## ScPt2Ga in Cmcm
DFT-HSE06 results
volume: 17 Å³/atom

## InB3SbAs3 in P1, #1
DFT-PBEsol results
volume: 18 Å³/atom

## Ni4CoSn in C2/m
DFT-PBEsol results
volume: 12 Å³/atom

## Sb2S2Se in Immm, #71
r2SCAN0 results
volume: 27 Å³/atom